Relaxed structures from a DFT study of S on P's site at the P core of the 30° Shockley partial in InP (F-43m)

They can include metastable forms and reference structures, such as a clean host or a free molecule. Learned potentials proposed many of the starting structures, and made any amorphous part.

The defect in the dipole's cell (In288P287S, charge +1), relaxed in r2SCAN:
576
Lattice="22.3452 -20.4671 0.9988 21.172 20.4671 -0.9253 0 0 16.707" pbc="T T T"
P 13.01 9.782 -0.403
In 27.548 7.243 -0.25
P 27.523 9.794 -0.252
In 15.437 10.622 -0.275
In 29.918 10.672 -0.338
P 15.468 13.189 -0.253
P 17.895 6.383 -0.225
P 25.149 6.38 -0.187
In 20.31 7.226 -0.188
P 20.289 9.782 -0.207
In 22.701 10.634 -0.2
P 22.71 13.19 -0.164
In 17.894 14.035 -0.173
In 25.119 14.05 -0.196
P 22.814 2.969 -0.1
In 25.21 3.828 -0.126
P 17.963 16.597 -0.08
P 25.156 16.601 -0.114
In 20.393 17.464 -0.056
In 15.736 0.425 0.011
In 22.947 0.417 0.039
P 13.359 -0.442 0.105
In 28.002 -2.998 0.246
In 13.496 -2.991 0.259
P 30.528 -7.243 0.397
P 32.968 -3.76 0.375
In 11.156 -6.427 0.457
In 32.946 -6.356 0.489
P 11.137 -3.894 0.48
P 8.746 -7.256 0.624
In 6.383 -2.979 0.769
In 35.418 -3.024 0.809
P 6.5 -0.434 0.964
In 4.142 0.437 0.972
P 42.937 -0.443 1.114
P 35.719 -0.458 1.182
In 40.555 0.431 1.173
P 4.425 2.985 1.246
In 6.892 3.774 1.331
P 6.935 6.35 1.429
In 35.995 3.938 1.471
P 35.983 6.468 1.539
In 33.556 0.678 1.583
In 9.367 7.183 1.619
P 11.887 2.913 1.747
P 33.572 3.159 1.696
In 31.149 7.302 1.714
P 31.136 9.842 1.735
In 11.796 10.65 1.668
P 9.787 -0.568 1.77
P 14.246 6.375 1.768
P 28.764 6.408 1.837
P 16.657 9.784 1.824
In 26.31 10.636 1.843
In 14.287 3.811 1.853
In 28.796 3.86 1.88
P 21.524 6.375 1.907
In 16.666 7.222 1.853
In 23.93 7.227 1.898
P 23.905 9.78 1.886
In 19.077 10.628 1.88
P 19.099 13.189 1.915
P 26.307 13.185 1.88
In 21.516 14.045 1.933
P 19.178 2.974 1.955
P 26.423 2.97 1.969
In 21.587 3.82 1.974
P 21.576 16.603 2.025
In 23.994 17.474 1.998
P 16.903 -0.424 2.145
P 24.193 -0.443 2.124
P 31.393 -0.435 2.096
In 19.309 0.422 2.116
In 26.586 0.42 2.102
In 21.953 -16.617 2.248
In 12.05 0.368 2.176
P 19.535 -17.479 2.287
P 22.013 -14.059 2.333
In 24.434 -13.212 2.345
P 19.59 -7.231 2.349
In 22.001 -6.39 2.338
P 21.936 -3.836 2.261
In 17.074 -2.974 2.281
In 24.346 -2.996 2.277
In 17.225 -13.17 2.383
P 24.453 -10.651 2.373
P 17.21 -10.625 2.414
In 19.621 -9.783 2.37
In 26.877 -9.816 2.423
P 26.868 -7.25 2.39
In 14.741 -6.374 2.427
P 14.677 -3.822 2.373
P 29.254 -3.834 2.368
In 31.682 -2.997 2.425
In 12.367 -9.768 2.543
In 29.289 -6.407 2.467
P 31.729 -10.701 2.567
P 12.337 -7.218 2.568
P 34.162 -7.233 2.606
In 9.909 -2.936 2.555
In 7.536 -6.425 2.728
In 36.597 -6.421 2.824
P 7.553 -3.892 2.814
P 36.648 -3.846 2.909
In 39.098 -3.015 3.006
P 2.997 -0.433 3.087
In 7.89 0.404 3.056
P 39.294 -0.451 3.228
In 0.609 0.432 3.15
In 36.942 0.479 3.299
P 8.113 2.948 3.451
P 37.109 3.019 3.552
In 34.782 7.292 3.645
P 10.586 6.311 3.739
In 10.573 3.723 3.759
In 32.326 3.955 3.803
P 32.365 6.48 3.794
In 13.002 7.203 3.837
P 13.009 9.781 3.777
In 29.924 10.667 3.835
In 27.544 7.25 3.927
P 27.524 9.798 3.924
In 15.433 10.629 3.902
P 15.459 13.199 3.925
P 15.528 2.967 3.973
P 29.993 3.006 3.984
In 17.948 3.815 4.031
In 25.204 3.83 4.047
P 17.889 6.373 3.954
P 25.148 6.381 3.986
In 20.305 7.22 3.991
P 20.288 9.778 3.971
In 22.701 10.632 3.978
P 22.714 13.19 4.014
In 17.887 14.037 4.002
In 25.124 14.051 3.982
P 22.812 2.967 4.069
P 17.945 16.601 4.095
P 25.174 16.608 4.072
In 20.375 17.463 4.117
P 27.788 -0.454 4.216
P 20.569 -0.438 4.189
In 15.65 0.417 4.223
In 22.962 0.416 4.189
In 30.141 0.471 4.158
P 23.14 -17.477 4.333
In 25.57 -16.623 4.338
In 20.711 -2.989 4.337
P 13.229 -0.431 4.347
In 18.359 -16.603 4.385
P 25.636 -14.063 4.436
In 20.815 -13.199 4.426
P 23.217 -7.242 4.433
In 18.374 -6.388 4.435
P 18.31 -3.837 4.357
P 25.579 -3.847 4.383
In 27.995 -3.009 4.432
P 18.398 -14.049 4.463
In 28.068 -13.234 4.504
P 28.093 -10.665 4.523
P 20.822 -10.643 4.456
In 16.002 -9.786 4.51
In 23.239 -9.8 4.457
P 15.97 -7.239 4.493
In 25.636 -6.408 4.466
In 13.46 -2.975 4.465
P 13.595 -10.638 4.595
In 30.519 -9.822 4.635
P 30.526 -7.242 4.578
P 32.97 -3.77 4.576
In 32.948 -6.367 4.674
In 11.115 -6.347 4.662
P 11.053 -3.778 4.691
P 8.736 -7.258 4.803
In 6.418 -3.008 4.933
In 35.419 -3.011 4.999
P 6.646 -0.45 5.122
In 4.243 0.433 5.172
P 42.871 -0.441 5.274
In 40.487 0.435 5.34
P 35.689 -0.441 5.365
P 4.433 2.988 5.429
In 6.874 3.83 5.51
P 6.928 6.39 5.611
In 35.984 3.933 5.672
P 35.977 6.464 5.726
In 9.366 7.196 5.796
In 11.797 10.653 5.847
In 33.531 0.68 5.887
P 11.836 2.88 5.929
P 33.558 3.162 5.891
P 14.231 6.352 5.948
In 31.14 7.297 5.895
P 31.135 9.833 5.907
In 14.267 3.783 6.033
P 28.755 6.405 6.011
In 16.655 7.209 6.028
P 16.65 9.774 5.997
In 26.31 10.628 6.022
P 19.195 2.973 6.128
P 26.406 2.966 6.142
In 28.777 3.861 6.076
P 21.529 6.375 6.083
In 23.935 7.224 6.076
P 23.905 9.777 6.063
In 19.071 10.622 6.055
P 19.094 13.184 6.086
P 26.301 13.177 6.063
In 21.511 14.041 6.107
In 21.601 3.821 6.151
P 21.565 16.6 6.192
In 23.978 17.475 6.168
P 24.159 -0.451 6.293
P 16.981 -0.439 6.262
P 31.36 -0.448 6.28
In 19.368 0.422 6.264
In 26.541 0.416 6.277
In 21.939 -16.615 6.425
P 21.929 -3.841 6.437
In 17.103 -2.989 6.44
P 19.517 -17.478 6.466
P 22.005 -14.058 6.51
In 24.426 -13.208 6.522
In 19.618 -9.788 6.547
P 19.586 -7.236 6.526
In 21.997 -6.396 6.515
P 14.716 -3.862 6.51
In 24.338 -3.003 6.453
In 12.098 0.383 6.535
In 17.22 -13.175 6.565
P 17.206 -10.629 6.593
P 24.448 -10.649 6.55
In 26.873 -9.818 6.604
P 26.863 -7.252 6.569
In 14.761 -6.41 6.588
P 29.244 -3.838 6.553
In 31.673 -3.007 6.626
P 31.729 -10.692 6.745
In 12.38 -9.821 6.69
P 12.366 -7.282 6.679
In 29.284 -6.41 6.65
P 34.163 -7.232 6.79
In 7.532 -6.447 6.913
In 9.931 -3.101 6.911
In 36.593 -6.405 7.006
P 7.53 -3.907 7.017
P 36.635 -3.832 7.103
In 39.086 -3.007 7.186
P 2.966 -0.43 7.219
In 0.581 0.435 7.284
In 7.662 0.436 7.308
P 39.266 -0.444 7.412
In 36.897 0.466 7.541
P 8.086 2.959 7.614
P 37.095 3.013 7.748
P 9.928 -0.633 7.761
In 34.771 7.289 7.838
P 10.576 6.312 7.914
In 10.562 3.728 7.952
In 32.319 3.955 8.013
P 32.351 6.485 7.97
In 12.997 7.202 8.015
P 13.007 9.78 7.954
In 29.915 10.643 8.013
P 15.561 2.97 8.14
P 17.898 6.384 8.127
In 27.545 7.233 8.114
P 20.287 9.781 8.147
P 27.518 9.781 8.103
In 15.433 10.626 8.075
P 15.462 13.194 8.094
P 29.98 3.001 8.155
In 17.971 3.831 8.199
In 25.212 3.822 8.237
P 25.147 6.374 8.166
In 20.314 7.225 8.166
In 22.7 10.629 8.155
P 22.702 13.184 8.191
In 17.89 14.036 8.175
In 25.11 14.039 8.161
P 25.131 16.591 8.247
In 30.092 0.46 8.326
P 22.816 2.965 8.251
P 17.953 16.597 8.262
In 20.379 17.466 8.292
P 27.736 -0.457 8.375
P 20.565 -0.436 8.378
In 15.863 0.434 8.365
In 22.961 0.412 8.378
P 23.13 -17.477 8.505
In 25.558 -16.617 8.514
P 18.312 -3.838 8.537
In 20.713 -2.987 8.516
P 13.528 -0.491 8.457
In 18.339 -16.607 8.569
P 18.393 -14.052 8.644
P 25.63 -14.059 8.611
In 20.808 -13.202 8.606
P 20.818 -10.646 8.634
In 23.234 -9.804 8.637
P 23.211 -7.246 8.611
In 18.374 -6.391 8.614
In 25.629 -6.413 8.646
P 25.566 -3.853 8.56
In 13.554 -3.044 8.622
In 27.979 -3.004 8.614
In 28.061 -13.229 8.695
P 28.09 -10.662 8.707
In 15.996 -9.793 8.691
P 15.97 -7.245 8.675
P 13.587 -10.637 8.78
In 30.517 -9.821 8.816
P 30.526 -7.242 8.758
In 11.183 -6.569 8.818
P 11.233 -4.059 8.834
P 32.977 -3.767 8.76
In 32.946 -6.356 8.854
P 8.744 -7.287 8.978
In 6.355 -3.008 9.114
In 35.418 -2.936 9.192
P 6.393 -0.452 9.307
P 42.909 -0.439 9.443
In 4.06 0.46 9.367
In 40.525 0.43 9.494
P 35.588 -0.387 9.573
P 4.407 2.997 9.61
In 6.869 3.808 9.7
P 6.924 6.372 9.796
In 35.925 3.904 9.866
P 35.973 6.446 9.909
P 9.978 -0.647 10.011
In 9.362 7.188 9.979
In 11.795 10.653 10.025
P 11.9 2.913 10.075
P 33.521 3.13 10.053
P 14.249 6.375 10.119
In 31.138 7.303 10.075
P 31.135 9.838 10.09
In 14.31 3.815 10.198
P 28.762 6.39 10.195
In 16.67 7.224 10.204
P 16.656 9.784 10.172
P 23.91 9.782 10.24
In 19.076 10.629 10.233
In 26.316 10.636 10.199
P 26.314 13.187 10.233
P 19.198 2.977 10.307
P 26.424 2.966 10.33
In 21.604 3.824 10.33
In 28.81 3.837 10.278
P 21.533 6.379 10.261
In 23.94 7.228 10.256
P 19.093 13.189 10.265
In 21.509 14.043 10.287
P 31.257 -0.463 10.386
P 21.558 16.6 10.374
In 23.972 17.47 10.355
P 17.002 -0.435 10.49
P 24.168 -0.449 10.483
In 12.259 0.396 10.461
In 19.387 0.428 10.472
In 26.555 0.414 10.468
P 19.519 -17.482 10.639
In 21.934 -16.617 10.602
P 21.928 -3.84 10.617
In 17.124 -2.987 10.63
In 24.337 -3.001 10.633
P 22.003 -14.06 10.688
In 17.208 -13.182 10.746
In 24.424 -13.214 10.703
P 24.443 -10.654 10.73
In 19.615 -9.79 10.726
P 26.853 -7.26 10.749
P 19.585 -7.237 10.706
In 21.995 -6.395 10.694
P 14.741 -3.866 10.72
P 29.225 -3.854 10.728
In 33.496 0.665 10.685
P 17.204 -10.634 10.773
In 26.868 -9.823 10.788
In 14.772 -6.415 10.777
In 29.273 -6.416 10.826
In 9.98 -3.114 10.827
In 31.638 -2.973 10.773
P 31.728 -10.698 10.923
In 12.389 -9.839 10.901
P 12.386 -7.305 10.917
P 34.164 -7.233 10.966
In 7.545 -6.426 11.079
In 36.597 -6.411 11.173
P 7.568 -3.88 11.154
P 36.657 -3.844 11.256
In 7.824 0.378 11.274
In 39.106 -3.013 11.359
P 2.933 -0.439 11.453
In 0.558 0.437 11.498
P 39.349 -0.461 11.572
In 36.97 0.384 11.652
P 8.148 2.9 11.764
P 37.097 2.962 11.907
In 34.778 7.289 12.015
In 10.604 3.708 12.11
P 10.589 6.298 12.085
P 13.009 9.778 12.13
In 32.378 3.998 12.175
P 32.352 6.52 12.157
In 13.002 7.201 12.189
In 29.924 10.668 12.191
P 15.55 2.972 12.319
P 30.042 2.969 12.342
P 17.898 6.381 12.305
P 25.155 6.38 12.344
In 20.314 7.227 12.343
In 27.553 7.245 12.286
P 20.292 9.784 12.323
P 27.527 9.795 12.279
In 15.434 10.625 12.252
In 22.705 10.637 12.331
P 15.46 13.192 12.269
In 25.128 14.056 12.333
P 22.82 2.969 12.431
In 17.965 3.824 12.379
In 25.216 3.826 12.411
P 22.717 13.194 12.366
In 17.886 14.033 12.357
P 17.948 16.594 12.449
P 25.18 16.611 12.413
In 15.751 0.425 12.539
In 30.124 0.395 12.519
In 20.372 17.461 12.475
P 13.362 -0.46 12.603
P 27.743 -0.457 12.582
P 20.584 -0.434 12.575
In 22.976 0.418 12.568
P 23.127 -17.475 12.685
In 18.321 -16.618 12.737
In 25.558 -16.618 12.705
P 25.563 -3.853 12.741
P 18.322 -3.835 12.729
In 20.721 -2.986 12.702
P 18.392 -14.06 12.819
P 25.631 -14.06 12.794
In 20.804 -13.204 12.782
P 20.815 -10.647 12.813
In 23.231 -9.803 12.815
P 23.209 -7.245 12.791
In 18.381 -6.388 12.797
In 25.627 -6.411 12.825
In 13.513 -3.012 12.785
In 27.975 -3.005 12.788
In 28.066 -13.241 12.883
P 28.095 -10.67 12.885
In 16.006 -9.787 12.873
P 15.979 -7.24 12.865
P 30.532 -7.239 12.93
P 32.986 -3.741 12.909
P 13.604 -10.642 12.978
In 30.52 -9.819 12.993
In 11.153 -6.425 12.98
In 32.948 -6.334 13.022
P 11.13 -3.875 12.96
P 8.746 -7.255 13.155
In 6.416 -2.969 13.27
In 35.455 -2.987 13.353
P 6.64 -0.423 13.433
In 4.235 0.423 13.503
In 33.598 0.658 13.495
P 42.882 -0.446 13.642
In 40.508 0.431 13.694
P 35.839 -0.477 13.788
P 4.442 2.977 13.777
In 6.911 3.749 13.864
In 35.963 3.916 14.008
P 6.943 6.33 13.964
P 35.987 6.456 14.085
In 9.369 7.178 14.149
P 33.58 3.106 14.228
In 11.794 10.653 14.197
P 11.872 2.901 14.271
P 14.242 6.365 14.297
In 31.14 7.315 14.258
P 16.654 9.78 14.349
P 31.135 9.851 14.272
In 14.292 3.801 14.381
In 28.815 3.842 14.403
P 21.532 6.38 14.438
P 28.764 6.397 14.369
In 16.664 7.217 14.38
In 23.939 7.231 14.429
P 23.912 9.786 14.416
In 19.075 10.626 14.409
In 26.318 10.643 14.374
P 19.097 13.187 14.442
P 26.317 13.195 14.411
S 9.898 -0.637 14.477
P 19.192 2.978 14.486
P 26.429 2.97 14.505
In 21.599 3.825 14.506
In 21.514 14.044 14.461
P 21.574 16.602 14.546
In 23.99 17.476 14.517
P 16.958 -0.427 14.646
P 31.495 -0.379 14.599
In 19.353 0.427 14.638
P 24.172 -0.444 14.679
In 12.181 0.389 14.7
In 26.56 0.419 14.659
P 19.518 -17.48 14.81
In 21.934 -16.614 14.778
P 21.93 -3.836 14.805
In 17.099 -2.978 14.802
In 24.34 -2.997 14.815
P 22.006 -14.057 14.863
In 17.22 -13.173 14.919
In 24.425 -13.205 14.88
P 24.45 -10.646 14.904
In 19.619 -9.784 14.907
P 19.586 -7.231 14.891
P 26.869 -7.248 14.922
In 14.758 -6.392 14.949
In 21.997 -6.391 14.875
P 14.708 -3.841 14.883
P 29.261 -3.827 14.893
In 31.674 -2.921 14.929
P 17.209 -10.625 14.958
In 26.875 -9.813 14.96
In 29.29 -6.397 14.995
P 31.73 -10.706 15.096
In 12.377 -9.794 15.061
P 12.36 -7.253 15.062
P 34.162 -7.232 15.134
In 9.959 -3.086 15.104
In 7.546 -6.409 15.262
P 7.55 -3.86 15.35
In 36.6 -6.43 15.357
P 36.662 -3.866 15.445
In 39.103 -3.011 15.545
P 2.976 -0.432 15.566
In 0.593 0.435 15.647
In 7.863 0.345 15.663
P 39.351 -0.458 15.793
In 36.998 0.463 15.848
P 8.158 2.894 15.971
P 37.123 3.009 16.08
In 34.774 7.313 16.176
In 10.604 3.72 16.319
In 32.36 3.947 16.289
P 10.589 6.307 16.264
P 32.366 6.481 16.325
In 13.003 7.205 16.367
P 15.544 2.974 16.499
P 30.017 3.007 16.512
In 30.19 0.463 16.627
In 17.956 3.827 16.555
P 27.82 -0.443 16.744
P 20.545 -0.43 16.753
P 23.139 -17.475 16.853
In 18.359 -16.604 16.917
In 25.573 -16.623 16.864
P 18.295 -3.825 16.906
P 25.586 -3.842 16.915
In 20.701 -2.982 16.878
P 18.405 -14.05 16.995
P 25.637 -14.063 16.961
In 20.817 -13.198 16.96
In 28.074 -13.248 17.038
P 20.826 -10.642 16.989
In 15.994 -9.773 17.048
In 23.241 -9.797 16.991
P 15.958 -7.223 17.043
P 23.222 -7.239 16.966
In 18.366 -6.379 16.974
In 25.64 -6.403 16.997
P 28.096 -10.676 17.053
P 13.582 -10.609 17.149
In 30.52 -9.825 17.165
